Within ωB97M-V//ωB97X-D3(BJ), gaseous dmp (name: 3-dimethylaminopropyl radical) is found to have a proportion of C 2p character in the vertically ionised molecular orbital of 81 %, a proportion of H 1s character in the vertically ionised molecular orbital of 12 %, a proportion of N 2p character in the vertically ionised molecular orbital of 6 % and an RMS radius of the orbital vacated by vertical ionization of 1.6 angstrom.

gaseous Rh(C5Me5)(CO)2 (name: dicarbonyl(pentamethylcyclopentadienyl)rhodium) was studied in ωB97M-V//ωB97X-D3(BJ), where its proportion of C 2p character in the vertically ionised molecular orbital equals 63 %, its proportion of Rh 4d character in the vertically ionised molecular orbital equals 20 %, its proportion of O 2p character in the vertically ionised molecular orbital equals 8 %, its proportion of H 1s character in the vertically ionised molecular orbital equals 6 % and its RMS radius of the orbital vacated by vertical ionization equals 2.3 angstrom.

Within ωB97M-V//ωB97X-D3(BJ), gaseous Ir(EtCp)(C2H4) (name: (ethylcyclopentadienyl)(ethylene)iridium) is found to have a proportion of C 2p character in the vertically ionised molecular orbital of 49 %, a proportion of Ir 5d character in the vertically ionised molecular orbital of 46 % and an RMS radius of the orbital vacated by vertical ionization of 1.9 angstrom.

gaseous SnMe3Et (name: ethyltrimethyltin) was studied in ωB97M-V//ωB97X-D3(BJ), where its proportion of C 2p character in the vertically ionised molecular orbital equals 65 %, its proportion of Sn 5p character in the vertically ionised molecular orbital equals 17 %, its proportion of H 1s character in the vertically ionised molecular orbital equals 13 % and its RMS radius of the orbital vacated by vertical ionization equals 2.0 angstrom.

Within ωB97M-V//ωB97X-D3(BJ), gaseous pyrrole is found to have a proportion of C 2p character in the vertically ionised molecular orbital of 99 % and an RMS radius of the orbital vacated by vertical ionization of 1.6 angstrom.